When monoclinic Ga3Tl3Se5Te (space group #8) is calculated with r²SCAN+D4, the mean atomic volume is 28.9 Å3/atom. When Sc2AsPO8 (space group I-4m2) is calculated with r2SCAN meta-GGA, the mean atomic volume is 11.1 Å3/atom.